DFT results

AlV2O4 (space group Fd-3m), (311) surface by r2SCAN → E_vac − E_F 3.74 eV
Rb2Sc2Te3S(01-18) slab (space group R3m) by r2SCAN+rVV10 → specific surface energy 0.36 J/m2
KAlSe2 (space group I4/mcm) by HSE06 → calculated energy gap 3.89 eV
HfRuSb (space group F-43m), (111) surface by r2SCAN → specific surface energy 1.49 J/m2
MgPdTeO6 (space group P312) by r2SCAN → magnetization M 0.00 Bohr magnetons per atom
Li2CuSbS4 (space group I-42m) by r2SCAN → shear modulus 20 GPa, Young's modulus E 52 GPa
LaGeSe(103) slab (space group P4/nmm) by r2SCAN → E_vac − E_F 3.99 eV
YSnGe(111) slab (space group Cmcm) by r2SCAN → specific surface energy 0.83 J/m2
La2HfTe4Se (space group Pnma) by r2SCAN+rVV10 → magnetization M 0.00 Bohr magnetons per atom
TlAgSe2 (space group Pna21), neutral point defect v_Ag, under silver-rich conditions by r2SCAN+rVV10 → formation enthalpy 0.82 eV
Cu2ZnGeO4 (space group C2/m) by HSE06 → calculated smallest direct band-gap energy E_g,dir 2.37 eV, calculated E_g^SOC 1.99 eV
HfNbC2(10-14) slab (space group R-3m) by PBEsol → specific surface energy 1.78 J/m2
Ni6Ge3Sb (space group C2) by r2SCAN → ρ 8.75 g cm⁻³, decomposition energy (negative if stable) 2 meV per atom, atomisation energy per atom 4.47 eV atom⁻¹, DOS at the Fermi level 0.58 per eV per atom
CuZnGaO2(SO4) (space group Cc), (010)-oriented surface by r2SCAN → ionization potential (IP) 6.00 eV
PdAuSb3 (space group Pm) by r2SCAN → bulk modulus B_0 64 GPa
MgAl3C2N (space group P63/mmc) by DD-r2SCANH → difference between the lowest direct and fundamental band gaps (E_dir − E_g) in DD-r2SCANH 0.29 eV